Calculations on the vanadium fluoride VF2 (Pnma) with r2SCAN+U yield a bulk modulus of 39 GPa.
With linear response in r2SCAN, we obtain for Ga3S4 (P-3m1) (spin-orbit: if heavy) an electron-phonon coupling λ of 0.93.
Calculations on SnGe2O6 (C2/c) with r²SCAN yield a net moment of 0.00 μB per atom.
Calculations on the thallium scandium zirconium selenide TlScZr2Se6 (R-3) with r2SCAN+rVV10 yield a net moment of 0.00 μB per atom.
Calculations on the indium tin oxide In7SnO12 (R-3) with GGA-PBEsol yield a resistivity at 300 K of 10.3 μΩ cm.
With Boltzmann equation in PET-MAD, on a structure that the potential relaxed and DFT didn't, we obtain for Mg5SeS4 (I-4m2) (temperature: 300, grain: 20) a share of the lattice thermal conductivity that is tunnelling between modes at 300 K by the Boltzmann equation in a learned potential of 0.77 %, a share of the heat-carrying phonons' scattering that is by four-phonon collisions at 300 K by the Boltzmann equation in a learned potential of 9.7 %, a free path beyond which half of the heat is carried at 300 K by the Boltzmann equation in a learned potential of 57.7 nm, a lattice thermal conductivity along a at 300 K by the Boltzmann equation in a learned potential of 23.10 W/(m K), a lattice thermal conductivity along b at 300 K by the Boltzmann equation in a learned potential of 23.10 W/(m K) and a lattice thermal conductivity along c at 300 K by the Boltzmann equation in a learned potential of 12.32 W/(m K).
Calculations on the lanthanum neodymium aluminum oxide La5NdAl6O18 (P321) with r²SCAN (remark: 4f levels left out) yield a calculated band gap of 4.45 eV.
Calculations on Zn7BeTe8 (F-43m) with r2SCAN+rVV10 yield an energy of formation of -0.52 eV per atom.
Calculations on the Sr-Bi compound SrBi3 (C2/m) (start: HSE06) with G₀W₀@HSE06 with spin-orbit coupling yield a margin of the class by G0W0 of 0.01 eV and an inversion energy by G0W0 (negative if inverted) of -1.10 eV.
Calculations on PtSe (P42/m) (temperature: 300) with Boltzmann equation in PET-MAD, on a structure that the potential relaxed and DFT didn't yield a mean lattice thermal conductivity at 300 K by the Boltzmann equation in a learned potential of 20.73 W/(m K), a lattice thermal conductivity in its best direction at 300 K by the Boltzmann equation in a learned potential of 21.95 W/(m K), a lattice thermal conductivity in its worst direction at 300 K by the Boltzmann equation in a learned potential of 18.27 W/(m K), a ratio of the best direction's lattice thermal conductivity to the worst's at 300 K by the Boltzmann equation in a learned potential of 1.20, a mean lattice thermal conductivity with one isotope of each element at 300 K by the Boltzmann equation in a learned potential of 21.12 W/(m K) and a mean width of the phonons, as a share of their frequency, at 300 K by the Boltzmann equation in a learned potential of 0.31 %.
Calculations on GeSb2O5 (Cmc21) with r2SCAN+rVV10 yield an energy of formation of -1.56 eV per atom.
With r2SCAN+rVV10, we obtain for the (21-34) surface of TlBiTe2 (R-3m) a surface energy of 0.41 J/m².
Calculations on Cu2HgSiTe2S2 (C2) with r²SCAN yield an energy of formation of -0.29 eV per atom.
Calculations on Ba2SbI (R-3m) with G0W0 with spin-orbit coupling yield a calculated band gap of 1.84 eV.
Calculations on the lanthanum beryllium oxide La2Be2O5 (C2/c) with r²SCAN yield an energy of formation of -3.36 eV per atom.
With HSE, we obtain for Cs2BiVO4(O2) (P212121) a calculated band gap of 4.20 eV.